First-principles data

Compound & Space group & Case & Functional & Remark & net spin magnetization integrated over the cell [Bohr magnetons] \\
\hline
AgBiMo2O8 & I-4 & Pb substituting for Ag, 1 in 4 & HSE06 & doubtful & 1 \\